When Cs4SnGeICl11 (space group Cm) is calculated with r2SCAN, the hole effective mass (harmonic mean over directions) is 1.376 m₀ and the enthalpy of mixing ΔH_mix from the R-3m end members Cs4SnGeCl12 and Cs4SnGeI12 is 9.229 meV atom⁻¹.

When AgInCl4 (space group P-1) is calculated with PBE (remark: doubtful), the hole effective mass (harmonic mean over directions) is 3.022 m₀.

When Na2Se3 (space group Cmc21) is calculated with PBEsol, the hole effective mass (harmonic mean over directions) is 0.508 m₀.

We ran PBE on NaLiTa2O6 (space group R3) and found that its hole effective mass (harmonic mean over directions) is 2.695 m₀ and its enthalpy of mixing ΔH_mix from the R3c end members LiTaO3 and NaTaO3 is 18.5 meV atom⁻¹.

We ran PBEsol on Y3NbO7 (space group Cmcm) and found that its hole effective mass (harmonic mean over directions) is 2.067 m₀.

We ran PBE+D3(BJ) on Cd6Te3SSe2 (space group Cm) and found that its hole effective mass (harmonic mean over directions) is 0.165 m₀ and its enthalpy of mixing ΔH_mix from the Cm end members Cd3S2Se and Cd3Te2Se is 5.263 meV atom⁻¹.

When Sc2AlInN4 (space group Cm) is calculated with PBEsol, the hole effective mass (harmonic mean over directions) is 0.486 m₀ and the enthalpy of mixing ΔH_mix from the C2/m end members Sc3InN4 and Al3InN4 is 35.72 meV atom⁻¹.

We ran rVV10 on a 2D sheet of α-GeS (4 layers) (remark: doubtful) and found that its hole effective mass (harmonic mean over directions) is 2.574 m₀.

We ran rSCAN on Al4As3P (space group P-43m) and found that its hole effective mass (harmonic mean over directions) is 0.277 m₀.

When a 2D sheet of GaS (space group P63mc) (2 layers) is calculated with MS2 (remark: doubtful), the hole effective mass (harmonic mean over directions) is 4.858 m₀.

When Al6As3Sb2P (space group Cm) is calculated with PBE+D4, the hole effective mass (harmonic mean over directions) is 0.248 m₀, the isotropic shear modulus μ (Hill approximation) is 38.10 GPa, the E_Hill is 96.21 GPa and the maximum phonon frequency at Γ (simulation cell) is 427.0 1/cm.

When Ga3AlN2P2 (space group Cm) is calculated with PBEsol (remark: doubtful: the gap is so narrow that the bands may be inverted), the hole effective mass (harmonic mean over directions) is 0.452 m₀.